First-principles data

When the band of the O-H stretch of OH bonded to two Zr (the lower in wavenumber of 2 such; one mode per cell) at the reacting site after the step O-H* + HfCl4 → O-HfCl3* + HCl on hydroxylated (-111) face of monoclinic-phase ZrO2 with bridge-bonded OH at an areal density of 4.5 nm⁻² (1.3 nm² cell) is calculated with PBEsol (remark: not checked against measurements; the product may have lower forms), the infrared intensity (per cell, field normal to the surface) is 19 km/mol.

We ran PBEsol on the band of the bend of OH bonded to two Sn (the higher in wavenumber of 2 such; 6 modes per cell) on hydroxylated rutile SnO2(110), with 4.7 terminal OH and 4.7 bridging OH per nm² (1.3 nm² cell) (remark: not checked against measurements; rough, from few k-points) and found that its infrared intensity (per cell, summed over both in-plane directions) is 510 km/mol.

We ran PBEsol on the band of the bend of OH bonded to Si (mixed with the motion of the slab's own bonds; Si-O stretch of OH bonded to Si; 2 modes per cell) at the reacting site before the step O-H* + Ru(EtCp)(dmpd) → O-Ru(EtCp)* + Hdmpd (dmpd = 2,4-dimethylpentadienyl) on Q³ α-cristobalite SiO2(101) surface (4.9 SiOH nm⁻²) (1.6 nm² cell) (remark: not checked against measurements; rough, from few k-points) and found that its infrared intensity (per cell, summed over both in-plane directions) is 110 km/mol.

When the band of the Si-C stretch of CH3 bonded to Si (mixed with the rock of CH3 bonded to Si; bend of NH bonded to two Si; one mode per cell) at the reacting site after the step N-H* + SiMe3Cl → N-SiMe3* + HCl on β-Si3N4(0001) with 6.0 NH2 and 6.0 NH per nm² (1.5 nm² cell) is calculated with PBEsol (remark: not checked against measurements; the product may have lower forms; less sure, as it couples to atoms that were held; rough, from few k-points), the infrared intensity (per cell, summed over both in-plane directions) is 89 km/mol.

We ran PBEsol on the band of the C-H stretch of CH2 bonded to C and N (the higher in wavenumber of 2 such; 2 modes per cell) at the reacting site after the step Hf(NEtMe)4 → Hf(NEtMe)3* + NEtMe* on bare p(2x2) Si(100) slab with buckled Si–Si dimers (1.2 nm² cell) (remark: not checked against measurements; the product may have lower forms) and found that its infrared intensity (per cell, field normal to the surface) is 1.7 km/mol.

We ran r2SCAN+rVV10 on the band of the antisymmetric deformation of SiH3 bonded to Si (4 modes per cell) at the reacting site after the step Si2H6(g) → SiH3* + SiH3* (at the two atoms of one dimer (bare Si and bare Si)) on 2×1-reconstructed (001) face of Si0.25Ge0.75 otherwise covered with hydrogen (2.5 nm² cell) (remark: not checked against measurements; this method's intensities are noisy on Si and Ge, and weak ones by twofold or more; the product may have lower forms) and found that its infrared intensity (per cell, field normal to the surface) is 3.3 km/mol.

When the band of the Ga-F stretch of F bonded to Ga (6 modes per cell) on GaN(10-10), with one F on each top Ga and one H on each top N (1.0 nm² cell) is calculated with PBEsol (remark: not checked against measurements; rough, from few k-points), the infrared intensity (per cell, summed over both in-plane directions) is 480 km/mol.

When the band of the bend of OH bonded to Ge (the lower in wavenumber of 2 such; one mode per cell) at the reacting site after the step O-H* + Hf(NEtMe)4 → O-Hf(NEtMe)3* + HNEtMe on Ge(100)-(2×1), with one OH and one H on each dimer, and every OH on the same side of the row (1.3 nm² cell) is calculated with PBEsol (remark: not checked against measurements; the product may have lower forms; rough, from few k-points), the infrared intensity (per cell, summed over both in-plane directions) is 250 km/mol.

When the band of the O-H stretch of weakly hydrogen-bonded OH bonded to Hf (the higher in wavenumber of 2 such; one mode per cell) at the reacting site after the step O-H* + HfI4 → O-HfI3* + HI on hydroxylated monoclinic HfO2(-111), with 2.3 terminal OH and 2.3 bridging OH per nm² (1.3 nm² cell) is calculated with PBEsol (remark: not checked against measurements; the product may have lower forms), the infrared intensity (per cell, field normal to the surface) is 16 km/mol.

We ran PBEsol on the band of the umbrella of CH3 bonded to O (3 modes per cell) at the reacting site after the step O-H* + Hf(OMe)4 → O-Hf(OMe)3* + MeOH on hydroxyl-terminated α-Al2O3(0001) (15.3 μ-OH/nm²) (1.4 nm² cell) (remark: not checked against measurements; the product may have lower forms) and found that its infrared intensity (per cell, field normal to the surface) is 0.4 km/mol.

When the band of the bend of GeH bonded to two Ge and Si (mixed with the bend of GeH bonded to Ge and two Si; 2 modes per cell) on Si0.5Ge0.5(100), with OH on each dimer's Si and H on its Ge, on alternate sides of the row (1.2 nm² cell) is calculated with PBEsol (remark: not checked against measurements; one random arrangement of the alloy; rough, from few k-points), the infrared intensity (per cell, summed over both in-plane directions) is 1700 km/mol.

When the band of the symmetric Ru-F stretch of F bonded to three Ru (one mode per cell) at the reacting site before the step F* + BF2* → BF3 (earlier: BF3 dissociates at its bond to F) on bare (0001)-oriented Ru (1.0 nm² cell) is calculated with PBEsol (remark: not checked against measurements), the infrared intensity (per cell, field normal to the surface) is 4.7 km/mol.

We ran PBEsol on the band of the Al-N stretch of NH2 bonded to Al (mixed with the motion of the slab's own bonds; the higher in wavenumber of 2 such; one mode per cell) on (3 NH2 + NH3)/AlN(0001) with one adsorbate atop every surface Al (1.0 nm² cell) (remark: not checked against measurements; the slab has an unscreened polarization field; less sure, as it couples to atoms that were held; rough, from few k-points) and found that its infrared intensity (per cell, summed over both in-plane directions) is 0.0 km/mol.